DFT results

formula & space group & system & theory & remark & result \\
\hline
Pb2ZrTiO6 & P4/mmm & started as P4/mmm & HSE06 hybrid DFT & - & theoretical band gap 2.89 eV \\
ordered GeS$_{0.5}$Se$_{0.5}$ & - & two-dimensional crystal, under an in-plane biaxial strain of +0.5% & DFT (PBE) & doubtful: it relaxed to a cell whose proportions differ from the given one's by over 8% & electron affinity 3.22 eV \\
Zn2SnGeO6 & R3 & +3% biaxial strain in the (0001) plane & DFT (PBE) & - & average in-plane normal stress (+ tensile, − compressive) 10.21 GPa \\
L10 PtMn & - & [100], [001] shear strain component = +3% & DFT (PBE) & - & net magnetic moment μ 0.00 μB per atom \\